Q: What does r²SCAN+rVV10 give for HF/4H-SiC(11$\bar{2}$0) at 11.2 HF nm⁻², from the clean surface (1.07 nm² cell) (remark: a rebuilt layer, which a real surface needn't reach; from a provisional projection)?
A: The average ICOHP of the intact C–Si back bonds before surface modification (lifted surface C bonded to 2 added H) is -9.20 eV and the ⟨ICOHP⟩ of intact C–Si back bonds after modification (lifted surface C carrying 2 added H) is -7.70 eV.